Task: estimate the optB86b-vdW result for a bilayer of WSiGeN4 (N-Si-N-W-N-Ge-N from the bottom) on WSiGeN4 (N-Ge-N-W-N-Si-N from the bottom) in AbBcBbA AbBcBbA stacking (sites lettered from the bottom, anions in capitals) (remark: not checked against measurements).
Answer: energy relative to AbBcBbA BcCaCcB stacking 65.58 meV per unit cell and interlayer spacing between the facing atomic planes 3.496 Å